HSE06 on r²SCAN geometries predicts that a Ga atom (bonded to 4 O; to 5 O without the defect; 3.98 Å from the defect) at an O vacancy holding two H (charge 0; as two H on metals; the missing O was bonded to 3 In and 1 Zn; nearest metals In at 1.8 Å, Zn at 2.0 Å, In at 2.2 Å, In at 2.6 Å and Ga at 3.5 Å) in amorphous InGaZnO4 (remark: such values missed their lab check; a learned potential made the glass; includes a lasting rearrangement of the glass; the sign means little, as η is near 1) has a ⁷¹Ga C_Q of -20.3 MHz.